First-principles data

Formula, Space group, Case, Functional, Lowest zone-centre optic mode frequency (negative when imaginary) [cm^-1]
Os2PbTi, Fm-3m, -, r2SCAN, 159.2
Cu2STe2, C2/m, "(001) plane strained biaxially by +3%, remaining dimensions unchanged", r2SCAN, 45.36
LaIrGeN, P4/nmm, -, PET-OMat-S (machine-learned potential), 61.70
Al3Bi2GaSb2, Fmm2, uniaxial strain ∥ [010]: -1%, PET-OMat-S (machine-learned potential), 50.56
Mn2Fe2HfZrSi4, C222, -, r2SCAN, 110.9
Co3TaTi4, P4/mmm, uniaxial strain ∥ [110]: +0.8%, EAM (force field), 78.00
NaCd2GaO4, I-42m, -, PBEsol, 91.38
PbSbTi2Zr2, I4mm, -, PBEsol, 79.14
MgCd3SeTe3, P3m1, +1.5% uniaxial strain along [11-20], PET-MAD-S 1.6 (machine-learned potential), 22.27
Ca3N2OZn, P4/mmm, -, LDA, 135.9
AlMg2Y3, P4/mmm, -, SevenNet-l3i5 (machine-learned potential), 71.69
alpha-OPb, -, "(110) plane strained biaxially by +3%, remaining dimensions unchanged", optB88-vdW, 76.34
SrGeN2, I-42d, -, HSE06, 121.8
GeSc3Se2, Immm, uniaxial strain ∥ [100]: +3%, PBEsol, 103.7
Al2RhV5, P-4m2, -, MACE-MPA-0 (machine-learned potential), 106.8
Se6Sn2Ti, C2/m, uniaxial strain ∥ [010]: -3.6%, r2SCAN+D3(BJ), -76.11